Calculations on an In atom (bonded to 5 O; 3.72 Å from the defect) at an O vacancy (charge 0; the missing O was bonded to 1 In and 2 Ga; nearest metals Ga at 1.5 Å, Ga at 1.7 Å, In at 2.4 Å, In at 3.2 Å and Ga at 3.6 Å) in melt-quenched amorphous InGaZnO₄ (quench rate 3 K/ps) with DFT-r2SCAN (remark: not checked against measurements; a learned potential made the glass; with the core hole its sign may differ) yield an initial-state In 1s core-level shift (CLS) from the mean In binding energy in the defect-free film of -0.07 eV and an initial-state In 1s core-level binding energy shift relative to the same atom in the defect-free structure of 0.02 eV.
With r2SCAN+rVV10, we obtain for Al₂Cl₆ on the (101) face of low-cristobalite SiO₂ bearing 4.9 single silanol groups per nm² (adsorbed without dissociation, 0.61/nm²) (remark: this method missed its lab check; partly dissociated, with a bond stretched by over 18%; at best metastable, as a reacted form is lower in r2SCAN+rVV10) an adsorption energy (negative if bound) of -1.37 eV.
With PBEsol on HSE06 geometries, we obtain for the (Hᵢ + Hᵢ) complex in rutile TiO₂ (charge 0, spin 1, about C1 symmetry, nucleus: Ti with 6 O at 1.99 to 2.04 Å, 5.46 Å from the atom with the most spin) (remark: hardly checked against measurements for such a metal; the orbital term is left out, and may be large) a ⁴⁷Ti anisotropic hyperfine coupling b (A∥ = a + 2b) of 3.13 MHz.
Calculations on a cluster of 2 Mo atoms on a MoS₂ monolayer (most stable cluster geometry obtained, surface reaction not included) with rev-vdW-DF2 (remark: the same calculation in r2SCAN+rVV10 missed its lab check; rests on an intact structure that is metastable against reacting with the surface) yield a cluster binding energy per atom vs. separated adatoms on the surface (positive = bound) of 1.30 eV, an energy required to detach a single atom from the cluster onto the bare surface as an isolated adatom of 2.59 eV, an energy per atom relative to the bulk metal of 3.76 eV and an E_b = (E_slab + n E_atom − E_cluster/slab)/n of 3.00 eV.